When CoAgCu₂Al₆ (P3m1) is calculated with r2SCAN meta-GGA (remark: doubtful: it includes the strain energy of another functional's geometry), the formation energy per atom is -0.24 eV atom⁻¹.
We ran DFT (PBEsol) on SrCaTi₂O₆ (Imm2) (remark: doubtful: it includes the strain energy of another functional's geometry) and found that its formation energy per atom is -3.22 eV atom⁻¹.
When FeGa₂S₄ (iron thiogallate) (P4̄2m) is calculated with PET-OMat-S (machine-learned potential) (remark: not the ground state), the formation energy per atom is -0.55 eV atom⁻¹.
We ran DFT-LDA on MnFeCo₃Pd₃ (Pmmm) and found that its formation energy per atom is 0.10 eV atom⁻¹.
When YSc₂N₃ (C2/m) is calculated with DFT-LDA (remark: doubtful: it includes the strain energy of another functional's geometry), the formation energy per atom is -2.27 eV atom⁻¹.
When AuCuFe2As2 (P-4m2) is calculated with DFT (PBE), the formation energy per atom is 0.18 eV atom⁻¹.
We ran PET-OMAD-S (machine-learned potential) on InGaSe₂ (P4/mmm) and found that its formation energy per atom is -0.39 eV atom⁻¹.
When La₂NiZnSb₄ (P4̄m2) is calculated with DFT (PBE), the formation energy per atom is -0.72 eV atom⁻¹.
We ran DFT-LDA on ReSeTe (P6̄m2) (remark: doubtful: it includes the strain energy of another functional's geometry) and found that its formation energy per atom is 0.06 eV atom⁻¹.
When Pb₂TiTaO₆ (P4/mmm) is calculated with WC, the formation energy per atom is -2.39 eV atom⁻¹.
When SiGeO4 (Cmmm) is calculated with RPBE, the formation energy per atom is -1.84 eV atom⁻¹.
When TiNbH₄ (R3̄m) is calculated with DFT (PBEsol), the formation energy per atom is -0.47 eV atom⁻¹.
We ran LAK on TiNbCSi (R3m) (remark: doubtful: it includes the strain energy of another functional's geometry) and found that its formation energy per atom is -0.54 eV atom⁻¹.
We ran SevenNet-0 (machine-learned potential) on GeSn₃O₄ (Cm) (remark: doubtful: it includes the strain energy of another functional's geometry) and found that its formation energy per atom is -1.17 eV atom⁻¹.
When Co₃NiSi₈ (Pm3̄m) is calculated with vdW-DF-C09, the formation energy per atom is -0.51 eV atom⁻¹.
When Sc₂InN₃ (P3̄m1) is calculated with PW91, the formation energy per atom is -1.41 eV atom⁻¹.
We ran rVV10 on Hf3TaSe7Te (P3m1) and found that its formation energy per atom is -1.04 eV atom⁻¹.
We ran DFT (PBE) on Tm₅Co₂As (Amm2) and found that its formation energy per atom is -0.44 eV atom⁻¹.
When La₂ScGaO₆ (P2₁/c) is calculated with DFT (PBEsol), the formation energy per atom is -3.19 eV atom⁻¹.
When Cs3NbAl2Ge3 (P-62m) is calculated with MS2 (remark: doubtful: it includes the strain energy of another functional's geometry), the formation energy per atom is 0.20 eV atom⁻¹.
When NiGe (nickel monogermanide) (P2₁3) is calculated with DFT-LDA (remark: doubtful: it includes the strain energy of another functional's geometry), the formation energy per atom is -0.09 eV atom⁻¹.
When InVCGe (R3m) is calculated with PET-OMat-S (machine-learned potential), the formation energy per atom is 0.68 eV atom⁻¹.
When FePt₂Ni₉ (Cmmm) is calculated with SevenNet-0 (machine-learned potential), the formation energy per atom is -0.01 eV atom⁻¹.
When PdSeO₄ (palladium(II) selenate) (C2/c) is calculated with DFT (PBE) (remark: doubtful: it includes the strain energy of another functional's geometry), the formation energy per atom is -0.46 eV atom⁻¹.